Computed values

According to DFT (r2SCAN), hexagonal AgMgSc (space group P-62m, hexagonal) has a mean atoms-in-molecules (AIM) basin volume for Sc of 13.9 Å3, a mean atoms-in-molecules (AIM) basin volume for Mg of 8.0 Å3 and a mean atoms-in-molecules (AIM) basin volume for Ag of 40.3 Å3.
According to DFT (r2SCAN), trigonal CrMnSb2 (space group P-3m1, trigonal) has a mean atoms-in-molecules (AIM) basin volume for Cr of 13.2 Å3, a mean atoms-in-molecules (AIM) basin volume for Mn of 13.6 Å3 and a mean atoms-in-molecules (AIM) basin volume for Sb of 29.9 Å3.
According to DFT (r2SCAN), hexagonal AuC2GaHf4 (space group P-6m2, hexagonal) has a mean atoms-in-molecules (AIM) basin volume for Hf of 13.3 Å3, a mean atoms-in-molecules (AIM) basin volume for Au of 25.5 Å3, a mean atoms-in-molecules (AIM) basin volume for Ga of 23.7 Å3 and a mean atoms-in-molecules (AIM) basin volume for C of 13.9 Å3.
According to DFT (r2SCAN), orthorhombic Ag5IrLa6 (space group Cmmm, orthorhombic) has a mean atoms-in-molecules (AIM) basin volume for La of 23.9 Å3, a mean atoms-in-molecules (AIM) basin volume for Ir of 31.8 Å3 and a mean atoms-in-molecules (AIM) basin volume for Ag of 29.3 Å3.
According to DFT (r2SCAN), TiPtAl (space group P63/mmc) has a mean atoms-in-molecules (AIM) basin volume for Ti of 10.4 Å3, a mean atoms-in-molecules (AIM) basin volume for Pt of 28.7 Å3 and a mean atoms-in-molecules (AIM) basin volume for Al of 6.8 Å3.
According to DFT (r2SCAN), trigonal Ba2La2Mg2O12TiW (space group P-3m1, trigonal) has a mean atoms-in-molecules (AIM) basin volume for Ba of 20.6 Å3, a mean atoms-in-molecules (AIM) basin volume for La of 18.4 Å3, a mean atoms-in-molecules (AIM) basin volume for Mg of 4.4 Å3, a mean atoms-in-molecules (AIM) basin volume for Ti of 6.4 Å3, a mean atoms-in-molecules (AIM) basin volume for W of 8.3 Å3 and a mean atoms-in-molecules (AIM) basin volume for O of 12.6 Å3.
At the r2SCAN+rVV10 level, monoclinic AsI3Zn3 (space group Pm, monoclinic) shows a mean atoms-in-molecules (AIM) basin volume for Zn of 16.5 Å3, a mean atoms-in-molecules (AIM) basin volume for As of 30.6 Å3 and a mean atoms-in-molecules (AIM) basin volume for I of 44.1 Å3.
At the r2SCAN+rVV10 level, monoclinic C2H4Cl2HgN4 (space group P21/c, monoclinic) shows a mean atoms-in-molecules (AIM) basin volume for Hg of 21.5 Å3, a mean atoms-in-molecules (AIM) basin volume for C of 8.8 Å3, a mean atoms-in-molecules (AIM) basin volume for N of 13.8 Å3, a mean atoms-in-molecules (AIM) basin volume for H of 5.2 Å3 and a mean atoms-in-molecules (AIM) basin volume for Cl of 30.2 Å3.
At the DFT (r2SCAN) level, monoclinic O6SnSr2Y (space group P21/c, monoclinic) shows a mean atoms-in-molecules (AIM) basin volume for Sr of 16.8 Å3, a mean atoms-in-molecules (AIM) basin volume for Y of 12.0 Å3, a mean atoms-in-molecules (AIM) basin volume for Sn of 9.7 Å3 and a mean atoms-in-molecules (AIM) basin volume for O of 15.0 Å3.
At the DFT (r2SCAN) level, Sr2AmTaO6 (space group P21/c) shows a mean atoms-in-molecules (AIM) basin volume for Sr of 16.7 Å3, a mean atoms-in-molecules (AIM) basin volume for Am of 17.4 Å3, a mean atoms-in-molecules (AIM) basin volume for Ta of 9.0 Å3 and a mean atoms-in-molecules (AIM) basin volume for O of 14.4 Å3.
At the DFT (r2SCAN) level, YMgInGa (space group Pmmm) shows a mean atoms-in-molecules (AIM) basin volume for Y of 17.3 Å3, a mean atoms-in-molecules (AIM) basin volume for Mg of 8.2 Å3, a mean atoms-in-molecules (AIM) basin volume for In of 33.2 Å3 and a mean atoms-in-molecules (AIM) basin volume for Ga of 29.8 Å3.
According to DFT (r2SCAN), cubic CaO12Pd3Ti4 (space group Im-3, cubic) has a mean atoms-in-molecules (AIM) basin volume for Ca of 10.8 Å3, a mean atoms-in-molecules (AIM) basin volume for Pd of 13.9 Å3, a mean atoms-in-molecules (AIM) basin volume for Ti of 6.8 Å3 and a mean atoms-in-molecules (AIM) basin volume for O of 10.9 Å3.
According to DFT (r2SCAN), tetragonal Bi5Gd9O5 (space group P4/n, tetragonal) has a mean atoms-in-molecules (AIM) basin volume for Gd of 18.4 Å3, a mean atoms-in-molecules (AIM) basin volume for Bi of 44.9 Å3 and a mean atoms-in-molecules (AIM) basin volume for O of 14.1 Å3.
At the r2SCAN+rVV10 level, monoclinic Na2Np3Te6Tl (space group C2/m, monoclinic) shows a mean atoms-in-molecules (AIM) basin volume for Na of 10.8 Å3, a mean atoms-in-molecules (AIM) basin volume for Tl of 30.3 Å3, a mean atoms-in-molecules (AIM) basin volume for Np of 24.0 Å3 and a mean atoms-in-molecules (AIM) basin volume for Te of 47.4 Å3.
According to DFT (r2SCAN), tetragonal B2Co2N3Y3 (space group I4/mmm, tetragonal) has a mean atoms-in-molecules (AIM) basin volume for Y of 12.7 Å3, a mean atoms-in-molecules (AIM) basin volume for Co of 11.6 Å3, a mean atoms-in-molecules (AIM) basin volume for B of 6.6 Å3 and a mean atoms-in-molecules (AIM) basin volume for N of 14.8 Å3.
At the r2SCAN+rVV10 level, monoclinic C4H5AgN2 (space group P21/c, monoclinic) shows a mean atoms-in-molecules (AIM) basin volume for Ag of 27.4 Å3, a mean atoms-in-molecules (AIM) basin volume for C of 8.9 Å3, a mean atoms-in-molecules (AIM) basin volume for N of 12.8 Å3 and a mean atoms-in-molecules (AIM) basin volume for H of 5.7 Å3.
According to r2SCAN+rVV10, rhombohedral CeKTe2 (space group R-3m, rhombohedral) has a mean atoms-in-molecules (AIM) basin volume for K of 22.5 Å3, a mean atoms-in-molecules (AIM) basin volume for Ce of 23.1 Å3 and a mean atoms-in-molecules (AIM) basin volume for Te of 52.6 Å3.
According to r2SCAN+rVV10, hexagonal AtCs3O (space group P63/mmc, hexagonal) has a mean atoms-in-molecules (AIM) basin volume for Cs of 39.5 Å3, a mean atoms-in-molecules (AIM) basin volume for O of 17.9 Å3 and a mean atoms-in-molecules (AIM) basin volume for At of 65.2 Å3.
At the DFT (r2SCAN) level, orthorhombic Mo2Si6Ti (space group C222, orthorhombic) shows a mean atoms-in-molecules (AIM) basin volume for Ti of 9.3 Å3, a mean atoms-in-molecules (AIM) basin volume for Mo of 14.6 Å3 and a mean atoms-in-molecules (AIM) basin volume for Si of 13.8 Å3.
According to DFT (r2SCAN), triclinic P4PdSi4 (space group P1, triclinic) has a mean atoms-in-molecules (AIM) basin volume for Pd of 19.8 Å3, a mean atoms-in-molecules (AIM) basin volume for Si of 11.0 Å3 and a mean atoms-in-molecules (AIM) basin volume for P of 24.5 Å3.
At the r2SCAN+U level, triclinic Co7H4O24P6 (space group P-1, triclinic) shows a mean atoms-in-molecules (AIM) basin volume for Co of 9.7 Å3, a mean atoms-in-molecules (AIM) basin volume for H of 1.2 Å3, a mean atoms-in-molecules (AIM) basin volume for P of 2.8 Å3 and a mean atoms-in-molecules (AIM) basin volume for O of 13.8 Å3.
According to DFT (r2SCAN), Ag3Au4Zn4 (space group P-1) has a mean atoms-in-molecules (AIM) basin volume for Ag of 16.9 Å3, a mean atoms-in-molecules (AIM) basin volume for Au of 20.1 Å3 and a mean atoms-in-molecules (AIM) basin volume for Zn of 12.1 Å3.
At the DFT (r2SCAN) level, tetragonal Al4Ge2LaRh (space group P4/mmm, tetragonal) shows a mean atoms-in-molecules (AIM) basin volume for La of 22.5 Å3, a mean atoms-in-molecules (AIM) basin volume for Rh of 37.5 Å3, a mean atoms-in-molecules (AIM) basin volume for Al of 8.5 Å3 and a mean atoms-in-molecules (AIM) basin volume for Ge of 27.8 Å3.
At the DFT (r2SCAN) level, orthorhombic H4N12P6Pb (space group Fmm2, orthorhombic) shows a mean atoms-in-molecules (AIM) basin volume for Pb of 22.1 Å3, a mean atoms-in-molecules (AIM) basin volume for P of 3.4 Å3, a mean atoms-in-molecules (AIM) basin volume for N of 16.1 Å3 and a mean atoms-in-molecules (AIM) basin volume for H of 3.1 Å3.